crystal  space group  system  theory  density of states within about 0.2 eV of the Fermi energy [states/eV per atom]
MnMoSc2  P4mm  (110)-oriented surface, thickness t = 4.3 Å  r²SCAN  1.427
MoTaSi  -  (010)-cut slab, ~12 Å thick ({100} of the parent tetragonal lattice), outermost Ta replaced by Nb  vdW-DF2  0.863